Calculated properties

At the PET-MAD, in a cluster expansion on structures that the potential relaxed and DFT didn't level, Hf3Ta2Ge3 (space group P63/mcm) (pair: Hf Ta) (remark: or higher) shows a complete disordering temperature (MLIP-based cluster expansion) of 4000 K.